DFT results

ordered AgAl₀.₅Ga₀.₅S₂ (I4̄, #82), Al_{Ga}×, 32-atom simulation cell, with respect to the elemental phases by WC (remark: doubtful: it includes the strain energy of another functional's geometry) -> defect formation enthalpy ΔHf -1.01 eV
Ni (nickel), film with its surfaces parallel to the (101̄0) planes, approximately 9 Å thick, with Pt on the outermost Ni sites by DFT (PBE) -> N(E) within ~0.2 eV of EF 1.740 states/eV per atom, spin polarization near EF -65.26 %, highest spin moment of any atom 0.735 μ_B
ordered Cd₀.₇₅Zn₀.₂₅Te (Cm, #8) by DFT (PBEsol) -> E_form -0.37 eV/atom
GaTe (gallium(II) telluride), V_{Te}× in a sheet, 36-atom supercell by DFT (PBEsol) (remark: doubtful) -> electron affinity χ 4.63 eV